Calculated properties

freestanding (101)-oriented tetragonal HfO2 (P42/nmc) thin film with a thickness of 5 cation layers, clean surfaces, biaxial strain ε = +1.5%, indices of the 3.6 × 3.6 × 5.2 Å bulk cell | r2SCAN on r2SCAN+rVV10 geometries (remark: not checked against measurements; it may have no barrier to the lower form; only metastable) | E_surf (mean of both faces, relative to the equally strained crystal) 1.37 J m⁻² | energy difference ΔE relative to the undeformed monoclinic (P21/c) bulk crystal 548.0 meV per cation | size of the vacuum-level shift from one face to the other 0.02 eV